First-principles data

TaVNi [No. 74] by DFT (r2SCAN) → magnetic moment 0.27 μB/atom
CrTa2O5N [No. 7] by r²SCAN+U → magnetic moment 0.00 μB/atom
double perovskite La2NiTiO6 by r²SCAN+U → magnetic moment 0.00 μB/atom
Ti5Pd3 [No. 123] by DFT (r2SCAN) → magnetic moment 0.00 μB/atom
vacancy-ordered double perovskite cesium hexachlorotungstate(IV) [No. 225] by r²SCAN+U+rVV10 → magnetic moment 0.00 μB/atom
VPdPt2 [I4/mmm] by DFT (r2SCAN) → magnetic moment 0.00 μB/atom
Pd2Pt [No. 139] by DFT (r2SCAN) → magnetic moment 0.43 μB/atom
LaNiRhAs2 [No. 129] by DFT (r2SCAN) → magnetic moment 0.00 μB/atom
Li2PbMoCl8 [No. 2] by r²SCAN+U+rVV10 → magnetic moment 0.00 μB/atom
MgCd2RuO6 [No. 14] by DFT (r2SCAN) → magnetic moment 0.20 μB/atom
Sc4MnZn3 [No. 123] by DFT (r2SCAN) → magnetic moment 0.36 μB/atom
Mg3Co2In7 [No. 15] by DFT (r2SCAN) → magnetic moment 0.10 μB/atom
BaY(PO4)2 [No. 12] by DFT (r2SCAN) → magnetic moment 0.08 μB/atom
Ta3FeAl2C [No. 227] by DFT (r2SCAN) → magnetic moment 0.00 μB/atom
CrMn3 [No. 123] by DFT (r2SCAN) → magnetic moment 0.11 μB/atom
Sc6MgSn [No. 123] by DFT (r2SCAN) → magnetic moment 0.54 μB/atom